First-principles data

clean germanium (100) with p(2×2) buckled dimers versus amorphous SiO$_{2}$ with OH groups at a density of 4.1 nm⁻², initial uptake of Si2H6 with no inhibitor, precursor gas at 10 Pa; transition-state theory on optB88-vdW//r²SCAN+rVV10 (no better than guessing on published processes) (remark: r2SCAN+rVV10 missed its lab check on sticking probabilities; first steps on ideal surfaces, not a film's selectivity; one patch of a glass that a learned potential made; the limits are for a further step that takes 1 s or no time; the slab has a lower form; this approach missed its lab check on selectivity; uptake on bare Ge is rough); lower bound on log10 of the ratio of the uptake rate on bare Ge to that on SiO$_{2}$ at 400 °C 3.8; lower bound on log10 of the ratio of the uptake rate on bare Ge to that on SiO$_{2}$ at 500 °C 3.1; lower bound on log10 of the ratio of the uptake rate on bare Ge to that on SiO$_{2}$ at 600 °C 2.2; upper bound on log10 of the ratio of the uptake rate on bare Ge to that on SiO$_{2}$ at 400 °C 6.1; upper bound on log10 of the ratio of the uptake rate on bare Ge to that on SiO$_{2}$ at 500 °C 5.4; upper bound on log10 of the ratio of the uptake rate on bare Ge to that on SiO$_{2}$ at 600 °C 4.8